| formula | symmetry | system | method | result |
|---|---|---|---|---|
| ordered Mg₀.₇₅Zn₀.₂₅O | No. 221 | - | r2SCAN meta-GGA | atomic volume 9.4 Å³/atom |
| CsHf₃SnSb₄ | No. 191 | - | r2SCAN+rVV10 | atomic volume 30.3 Å³/atom |
| LaIr₂As₂ | No. 129 | (1 1 2) surface | learned potential, on a structure that it relaxed and DFT didn't | MLIP adsorption energy of N (MLIP-relaxed structure, no DFT relaxation) 0.50 eV; MLIP adsorption energy of O (MLIP-relaxed structure, no DFT relaxation) 0.33 eV; MLIP-predicted adsorption energy difference (N minus O) at the MLIP-optimized geometry without DFT reoptimization 0.17 eV |
| Hg4AuTe5 | Imm2 | no spin | DFT (PBE) | ΔE_f -0.13 eV per atom |
| Rb2SF6 | Fm-3m | - | HSE06 hybrid DFT | theoretical minimum direct band gap 5.19 eV |
| β-boron oxide | No. 36 | - | HSE06 hybrid DFT | theoretical minimum direct band gap 10.89 eV |
| Mg₂GaB₃ | No. 156 | spin-restricted | r2SCAN meta-GGA | atomic volume 11.7 Å³/atom |
| BaTaSe₃ | No. 194 | (112̄0) surface | DFT (PBE) | surface energy σ 0.19 J m-2 |